First-principles data

Bis(cyclopentadienyl)ruthenium adsorbed on monoclinic HfO2(-111) hydroxylated to 2.3 OH/nm² at terminal sites and 2.3 OH/nm² at bridging sites (1.31 nm² cell, gas at 10 Pa) was studied in transition-state theory on rev-vdW-DF2//r²SCAN+rVV10 (remark: not checked against measurements; the reference surface relaxed to a lower form), where its log10 of the fractional coverage of physisorbed or chemisorbed intact molecules in equilibrium with the gas at 250 °C, not counting reactions equals -7.0.

Bis(ethylcyclopentadienyl)ruthenium adsorbed on a full inhibitor layer of trimethoxy(propyl)silane (bound by Si(nPr)(OMe)3 → SiC6H15O3* + ½ H2; 1.4 per nm²) on clean (0001) facet of Co (1.47 nm² cell) was studied in rev-vdW-DF2//r²SCAN+rVV10 (remark: not checked against measurements; the inhibitors move aside, over an unknown barrier), where its molecular adsorption energy (negative if bound) equals -0.78 eV.

Tricarbonyl(trimethylenemethane)ruthenium adsorbed on a full inhibitor layer of 1-octanethiol (bound by OctSH → C8H17S* + ½ H2; 5.7 per nm²), less one molecule per cell, on clean (0001) facet of Ru (1.57 nm² cell) was studied in r²SCAN+rVV10 (remark: the reference layer relaxed to a lower form), where its nearest-neighbor distance from the molecule's C to inhibitor H equals 2.72 Å, its z-position of the precursor Ru relative to the top heavy atom of the undisturbed layer equals 3.1 Å and its Bader net charge of the adsorbate equals -0.01 e.

The reaction O-H* + GaMe3 → O-GaMe2* + CH4 (GaMe3 = trimethylgallium) at a full inhibitor layer of (dimethylamino)trimethylsilane (bound by SiMe3(NMe2) + H* → SiC3H9* + C2H7N; 2.8 per nm²), less one molecule per cell, on a-SiO2 (4.1 OH/nm²) (1.45 nm² cell) was studied in HSE06-D3(BJ)//r²SCAN+rVV10 (remark: not checked against measurements; one patch of a glass that a learned potential made; the slab has a lower form), where its apparent activation energy relative to the separated reactants equals 0.33 eV, its activation barrier relative to the adsorbed state equals 0.96 eV, its ΔE_TS = E_TS(with inhibitor) − E_TS(without inhibitor), best site on each surface equals 0.70 eV, its final-state energy with products adsorbed, relative to reactants at infinite separation equals -1.63 eV and its ΔE_r for non-interacting reactants going to non-interacting products equals -1.41 eV.